monoclinic Th$_3$Ti$_2$SiO$_{12}$ in C2/c was studied in r²SCAN, where its V/N equals 13 Å3/atom.
Within HSE, monoclinic PtRhTe$_2$I$_2$ in C2/m is found to have a theoretical direct band gap of 1.04 eV.
hexagonal Li$_9$BeGe$_2$ in P6/mmm was studied in r²SCAN, where its magnetic moment per atom equals 0.0 μB/atom.
Within r2SCAN+U, rhombohedral AgCoF$_3$ in R-3c is found to have a ρ$_{calc}$ of 5.92 g/cm3 and an energy above the convex hull of competing phases of -7 meV atom⁻¹.